DFT results

Ni2GeSi [P21/m, no. 11], (010) facet, 8.5 Å slab by PBEsol => density of states within about 0.2 eV of the Fermi level 0.420 states/eV per atom
CrTaO4 [Cmmm, no. 65], (100) facet, 9.7 Å slab by vdW-DF-C09 => density of states within about 0.2 eV of the Fermi level 0.408 states/eV per atom, spin polarisation near the Fermi level 67.44 %, largest spin moment on one atom 2.925 μB
CoAl [R-3m, no. 166], (10-10) facet, 6.2 Å slab by PBE => density of states within about 0.2 eV of the Fermi level 0.968 states/eV per atom, spin polarisation near the Fermi level -34.67 %, largest spin moment on one atom 1.071 μB
breithauptite (NiSb) [P63/mmc], (10-10) surface, 6.8 Å film by PBEsol => density of states within about 0.2 eV of the Fermi level 0.834 states/eV per atom
FeB [Pnma, no. 62], (001) facet, 3.9 Å slab by LDA (remark: doubtful) => density of states within about 0.2 eV of the Fermi level 0.557 states/eV per atom
MoSi2-type Hf2Cu [I4/mmm, no. 139], (001) facet, 5.5 Å slab by PBEsol => density of states within about 0.2 eV of the Fermi level 2.265 states/eV per atom
InGaPSb [P3m1, no. 156] by revPBE+D3(BJ) => density of states within about 0.2 eV of the Fermi level 0.156 states/eV per atom, mean Fermi velocity 3.363 10⁵ m/s
HfTa2O6 [I4/mmm] by PBEsol => density of states within about 0.2 eV of the Fermi level 0.964 states/eV per atom
TaNbN2 [Pmm2, no. 25], (010) facet, 10.3 Å slab by r2SCAN => density of states within about 0.2 eV of the Fermi level 0.390 states/eV per atom
Li [Fm-3m, no. 225], (001) facet, 12.9 Å slab by PBEsol => density of states within about 0.2 eV of the Fermi level 0.509 states/eV per atom
TiGa3 [Pm-3m, no. 221], (111) facet, 11.4 Å slab by PBEsol => density of states within about 0.2 eV of the Fermi level 0.325 states/eV per atom
rutile VO2 [P42/mnm, no. 136] by PBEsol => density of states within about 0.2 eV of the Fermi level 0.507 states/eV per atom, spin polarisation near the Fermi level 82.62 %, largest spin moment on one atom 1.016 μB
SrNi2Ge2 [I4/mmm, no. 139], (101) facet, 3.8 Å slab by PBEsol => density of states within about 0.2 eV of the Fermi level 0.638 states/eV per atom
Ti2PtNiSi2 [P21/m, no. 11], (010) facet, 7.4 Å slab by WC => density of states within about 0.2 eV of the Fermi level 0.841 states/eV per atom
SnTaVS6 [P312, no. 149], two-dimensional structure, layer count 1 by r2SCAN => density of states within about 0.2 eV of the Fermi level 0.434 states/eV per atom, spin polarisation near the Fermi level 74.35 %, largest spin moment on one atom 1.668 μB
CoNiAsSb [P3m1], (11-20) surface, 5.6 Å film by PBEsol => density of states within about 0.2 eV of the Fermi level 0.625 states/eV per atom